First-principles data

When ZnBeS2 [Pmn21] is calculated with r²SCAN, the modulus of rigidity (G) is 48 GPa and the E-modulus is 121 GPa.

We ran r²SCAN on Ca₂Sc₈Pt₉ [I4/mmm] and found that its modulus of rigidity (G) is 36 GPa and its E-modulus is 96 GPa.

When praseodymium titanate (Pr₂Ti₂O₇) [Fd3̄m] is calculated with r²SCAN, the modulus of rigidity (G) is 100 GPa and the E-modulus is 257 GPa.

We ran r2SCAN+rVV10 on Na₄Pd₃Ge₄ [P4/mnc] and found that its modulus of rigidity (G) is 19 GPa and its E-modulus is 50 GPa.

When NaSc₃B₄Sb₂ [P3̄m1] is calculated with r²SCAN, the modulus of rigidity (G) is 69 GPa and the E-modulus is 169 GPa.

When Zr₃Sn₂ON [P2/m] is calculated with r²SCAN, the modulus of rigidity (G) is 56 GPa and the E-modulus is 148 GPa.

We ran r²SCAN on AlTiVO₄ [Imma] and found that its modulus of rigidity (G) is 88 GPa and its E-modulus is 232 GPa.

When Rb₇Ga(BF₄)Br₇ [R3m] is calculated with r2SCAN+rVV10, the modulus of rigidity (G) is 7 GPa and the E-modulus is 19 GPa.

When KZr₃O₂N₂ [R3̄m] is calculated with r²SCAN, the modulus of rigidity (G) is 92 GPa and the E-modulus is 231 GPa.

We ran r²SCAN on Sr₂IrGa [Amm2] and found that its modulus of rigidity (G) is 21 GPa and its E-modulus is 54 GPa.

We ran r²SCAN on Cu₂MgGeSe₄ [I4̄] and found that its modulus of rigidity (G) is 25 GPa and its E-modulus is 67 GPa.

In experiments on W (Im-3m), the shear modulus is 148 GPa (approximate, sample dependent) and the Young's modulus is 407 GPa (bcc, 298 K). When α-tungsten is calculated with r²SCAN, the modulus of rigidity (G) is 162 GPa and the E-modulus is 416 GPa.

When Sr₄Cu(AsO₄)₃ [I4̄2d] is calculated with r²SCAN, the modulus of rigidity (G) is 37 GPa and the E-modulus is 93 GPa.

When CsBaCa₂SnSb [P4/nmm] is calculated with r2SCAN+rVV10, the modulus of rigidity (G) is 12 GPa and the E-modulus is 31 GPa.

We ran r2SCAN+rVV10 on CaCdO₂ [Fd3̄m] and found that its modulus of rigidity (G) is 62 GPa and its E-modulus is 160 GPa.

We ran r²SCAN on Zr2Bi2N [P-3m1] and found that its modulus of rigidity (G) is 21 GPa and its E-modulus is 54 GPa.

When NaLi₂SF [I4/mcm] is calculated with r2SCAN+rVV10, the modulus of rigidity (G) is 32 GPa and the E-modulus is 78 GPa.

When LuHf2Pt3Sn2Bi [I-4m2] is calculated with r²SCAN, the modulus of rigidity (G) is 63 GPa and the E-modulus is 162 GPa.

We ran GGA-PBEsol on ScAlW3O12 [P213] and found that its modulus of rigidity (G) is 25 GPa and its E-modulus is 63 GPa.

We ran r²SCAN on Mn₂RuAg [I4/mmm] and found that its modulus of rigidity (G) is 67 GPa and its E-modulus is 173 GPa.

We ran r2SCAN+rVV10 on BaY2F8 [C2/m] and found that its modulus of rigidity (G) is 39 GPa and its E-modulus is 104 GPa.

When SrCuRhS3 [P-31m] is calculated with r²SCAN, the modulus of rigidity (G) is 42 GPa and the E-modulus is 110 GPa.

When Bi2Mg8O11 [P-1] is calculated with r2SCAN+U, the modulus of rigidity (G) is 75 GPa and the E-modulus is 179 GPa.

When Ca₉In₁₀Si₁₂O₄₈ [F222] is calculated with r²SCAN, the modulus of rigidity (G) is 63 GPa and the E-modulus is 164 GPa.